r2SCAN run on Sc-Zr-Bi compound ScZrBi, thin film exposing the (001) face, about 8 Å thick (on the ordered crystal's own axes), with Li for the outermost Sc finished: electron work function = 3.90 eV
r2SCAN run on chalcopyrite MgSiP2, Y-for-Mg substitution, 1 in 10 finished: energy of substitution = 0.36 eV
PBEsol run on cubic beryllium zinc telluride BeZn3Te4 [P-43m, cubic], Cd-for-Zn substitution, 1 in 12 finished: computed largest energy gap near the Fermi level = 1.675 eV, computed occupied-unoccupied gap = 1.675 eV
LDA run on FeCo4Ni8 [C2/m], (110) surface, 9.5 Å film finished: electron work function = 4.57 eV
HSE06 run on tetragonal Sr-Ag-Al compound SrAgAl6 [P4/mmm, tetragonal], Cu-for-Ag substitution, 1 in 4 finished: energy of substitution = -0.41 eV
r2SCAN run on V-W compound VW, thin film exposing the (100) face, about 8 Å thick, with Ti for the outermost V finished: density of states N(E) averaged over approximately EF ± 0.2 eV = 1.124 states/eV per atom
PBEsol run on trigonal Fe-Co-Ni compound Fe2CoNi3(10-10) slab [P-3m1, trigonal], 8.5 Å film finished: density of states N(E) averaged over approximately EF ± 0.2 eV = 1.108 states/eV per atom, DOS spin polarization near EF = -68.56 %, maximum spin magnetic moment on a single atom = 2.858 μ_B
HISS run on monoclinic titanium vanadium silicide Ti2V3Si4(010) slab [P21/c, monoclinic], 12.8 Å film finished: density of states N(E) averaged over approximately EF ± 0.2 eV = 0.296 states/eV per atom
WC run on LaH2Cl, neutral H vacancy (6-fold site) in a sheet, 72-atom cell, from the pure elements (remark: doubtful: it includes the strain energy of another functional's geometry) finished: ΔEf = 1.26 eV
PBEsol run on Pt3Ni2CuAl6 [Cmmm] finished: density of states N(E) averaged over approximately EF ± 0.4 eV = 0.354 states/eV per atom
r2SCAN run on rhombohedral ordered Ba2Si0.5Ge0.5 [R-3m, rhombohedral], neutral Ba monovacancy (next to 1 Ge and 3 Si), 24-atom cell, from the pure elements finished: ΔEf = 2.08 eV
HSE06 run on orthorhombic potassium telluride K2Te3 [Pnma, orthorhombic], Rb-for-K substitution, 1 in 24 finished: energy of substitution = 0.00 eV
PET-OMat-S (machine-learned potential) run on tetragonal hafnium titanium chromium nitride Hf2TiCrN4 [I-4m2, tetragonal], W-for-Cr substitution, 1 in 4 finished: energy of substitution = 0.73 eV
optB88-vdW run on triclinic ordered InP0.5Sb0.5 [P1, triclinic], Bi-for-Sb substitution (site 2 of 2), 1 in 9 (remark: doubtful: it includes the strain energy of another functional's geometry) finished: energy of substitution = 0.30 eV
HSE06 run on tetragonal Co-Pt-Cu compound CoPtCu(100) slab [I4mm, tetragonal], 4.0 Å film (remark: doubtful: it includes the strain energy of another functional's geometry) finished: surface energy = 1.81 J m-2
PBEsol run on BeZnCuGaS4 [I-4] finished: harmonic mean of the directional hole effective masses = 0.514 m_e, Voigt–Reuss–Hill shear modulus = 42.34 GPa, VRH-averaged elastic modulus E = 109.5 GPa, highest phonon frequency at q = 0 for the cell used in the calculation = 532.2 cm^-1, formation energy referenced to the I-42m phases of Be2CuGaS4 and Zn2CuGaS4 = -3.533 meV atom⁻¹, isotropic Poisson ratio (VRH) = 0.292
PBEsol run on cubic chromium manganese iridium silicide CrMnIrSi(110) slab [F-43m, cubic], 6.2 Å film (remark: doubtful) finished: mean nearest-neighbor separation = 2.474 Å, z_max − z_min of the slab's atomic positions = 4.330 Å, shortest interatomic distance = 2.433 Å
HSE06 run on Cs2CaCl2I2 [I4/mmm] finished: computed Eg (direct) = 5.371 eV, harmonic mean of the directional hole effective masses = 1.307 m_e
r2SCAN+D4 run on calcium thallium bromide CaTlBr3, In-for-Ca substitution in a sheet, 1 in 6 finished: total spin magnetic moment of the cell = 1 μ_B, maximum spin magnetic moment on a single atom = 0.387 μ_B
rev-vdW-DF2 run on Mg-Hf-Ni compound MgHf2Ni2, thin film exposing the (100) face, about 7 Å thick (on the ordered crystal's own axes), with Zr for the outermost Hf finished: density of states N(E) averaged over approximately EF ± 0.2 eV = 0.903 states/eV per atom
r2SCAN+rVV10 run on PdNiF6 [R-3], (11-20) surface, 4.9 Å film finished: magnetic moment per atom = 0.25 μB/atom
HSE06 run on hexagonal zirconium molybdenum boride Zr2MoB6(10-10) slab [P6/mmm, hexagonal], 13.9 Å film finished: electron work function = 4.17 eV
MACE-MPA-0 (machine-learned potential) run on orthorhombic gadolinium copper oxide GdCuO3 [Pnma, orthorhombic] finished: Voigt–Reuss–Hill shear modulus = 49.39 GPa, VRH-averaged elastic modulus E = 128.1 GPa, isotropic Poisson ratio (VRH) = 0.296, polycrystalline longitudinal sound velocity = 4.828 km s⁻¹, shear sound speed (polycrystalline) = 2.597 km s⁻¹, elastic Debye temperature θD = 375.1 K
PBEsol run on trigonal rhodium nickel telluride RhNi2Te6(10-10) slab [P-31m, trigonal], 5.8 Å film finished: electron work function = 5.00 eV